With r2SCAN+rVV10, we obtain for the band of the Si-H stretch of SiH bonded to three Si (2 modes per cell) at the reacting site after the step SbH3(g) → SbH2* + H* (at two bonded surface atoms (bare Si and bare Si)) on otherwise H-covered Si(110) (1.3 nm² cell) (remark: the product may have lower forms) an ω_harm (intensity-weighted mean) of 2143 cm-1, a band position with Morse anharmonic correction of 2063 cm-1 and a harmonic frequency with H replaced by D of 1541 cm-1. Calculations on the non-polar Pbcn phase of ZrO₂ with 18.8% of the cations replaced by Sn (fully relaxed Zr₂₆Sn₆O₆₄ supercell, one special quasi-random structure) with HSE06 on r2SCAN+rVV10 geometries (remark: not checked against measurements) yield an energy relative to the polar orthorhombic Pca2_1 phase of -28.5 meV per formula unit.